DFT-r2SCAN run on interstitial boron at the commensurate interface between Al3Sc(111) and the nitrogen-terminated TiN(111) surface, areal solute density 1/0.87 nm⁻², commensurate 1:4 surface cells, θ = 0°, ε(TiN) = -3.4%, -3.4% (remark: not checked against measurements; an idealized interface, with no sites tried inside the TiN; the conductor would break within itself first) finished: free-surface segregation energy from an interstitial site in bulk Al3Sc (negative if bound) (solute on the TiN fracture surface) = -4.08 eV